r2SCAN+D4 gives cubic ZnNH (space group P2$_1$3) a volume of 11 Å³ per atom.
r2SCAN+rVV10 gives trigonal ZnIn$_2$SeS$_2$ (space group P3m1) a density of 4.78 g/cm³, an energy above competing phases of 115 meV/atom and a cohesive energy of 3.30 eV/atom.
PBEsol with the coupling to phonons predicts that monoclinic iridium gallium germanide (Ir$_4$GaGe$_3$) (space group Pm) has a Sommerfeld coefficient γ of 16.20 mJ/(mol K²).
r2SCAN, for one domain at 0 K predicts that monoclinic cerium hafnium oxide (CeHfO$_4$) (space group P2$_1$) has a size of the longitudinal piezoelectric coefficient d along c of 0.0 pC/N.